DFT results

HSE06 hybrid DFT gives the trigonal Nb2Ru (10-10) surface (space group P-3m1) (film thickness 7.8 Å) a density of states N(E) averaged over approximately EF ± 0.2 eV of 0.729 states/eV per atom.
DFT (PBEsol) predicts that the (110) surface of PdAg4Sn (space group C2/m) (7.6 Å film) has a workfunction of 4.50 eV.
HSE06+D3 predicts that a two-dimensional (2D) nanosheet of monoclinic W2S3Se (space group Pc) (1-layer) has a calculated Eg (direct) of 2.376 eV.
HSE12 predicts that hexagonal CaYRh4Sn2 (space group P-6m2) has a density of states N(E) averaged over approximately EF ± 0.2 eV of 0.443 states/eV per atom.
HSE06 hybrid DFT predicts that a two-dimensional (2D) nanosheet of monoclinic CaTlI3 (space group P2_1/m) (number of layers: 3) has an ionization potential of 6.38 eV.
HSE06 hybrid DFT predicts that Se_{i}× in rhombohedral Y8As3Te4Se (space group R-3m) (32-site supercell, all Δμ = 0 relative to the elemental phases) (remark: doubtful: it includes the strain energy of another functional's geometry) has an E_form of 1.22 eV.
r2SCAN meta-GGA gives the tetragonal La2PAs (110) surface (space group P4/mmm) (film thickness 12.1 Å) a specific surface energy of 0.64 J/m2.
DFT (PBEsol) predicts that the rhombohedral HgIn4P4S (11-20) surface (space group R3m) (film thickness 6.2 Å) has a specific surface energy of 0.64 J/m2.
r2SCAN meta-GGA gives orthorhombic SmCoGe (space group Pnma) (remark: doubtful) a total magnetic moment per atom of 1.61 μB per atom.
DFT (PBEsol) gives the (100) surface of Ti6Ni2N (space group C2/m) (15.1 Å film) a specific surface energy of 2.59 J/m2.
r2SCAN meta-GGA predicts that Mg substituting for Zn in Sr2ZnIn2 (space group C2/m) (1 in 6) has an a-axis length of 11.94 Å, a unit cell dimension b of 4.851 Å, a unit-cell edge length c of 12.04 Å, an average nearest-neighbor distance at the 4-coordinate dopant site of 2.966 Å and a change in cell volume per atom of 1.461 %.
r2SCAN meta-GGA gives the tetragonal Mn2CrCGe (100) surface (space group I4/mcm) (film thickness 7.8 Å) (remark: doubtful: it includes the strain energy of another functional's geometry) a specific surface energy of 1.49 J/m2.
r2SCAN+D3(BJ) gives orthorhombic Nb6SeS3 (space group Amm2) an average distance d_avg from S to the 5 nearest atoms of 2.559 Å.
rVV10 gives V_{Se}× in monoclinic Pb4S2SeTe (space group Pm) (32-site supercell, all Δμ = 0 relative to the elemental phases) an E_form of 2.36 eV.
DFT (PBEsol) gives orthorhombic Pd5Au (space group Cmmm) a density of states N(E) averaged over approximately EF ± 0.2 eV of 1.783 states/eV per atom, an isotropic shear modulus μ (Hill approximation) of 50.40 GPa, a Hill-averaged Young's modulus of 139.4 GPa, an isotropic Poisson ratio (VRH) of 0.383, a longitudinal wave velocity of the polycrystalline aggregate of 4.441 km s⁻¹ and a polycrystalline transverse sound velocity of 1.932 km s⁻¹.
r2SCAN meta-GGA gives Ge_{Sb} in monoclinic CaCu2Sb2O4Se2 (space group C2/m) (1/8 substitution) a density of states N(E) averaged over approximately EF ± 0.4 eV of 0.302 states/eV per atom.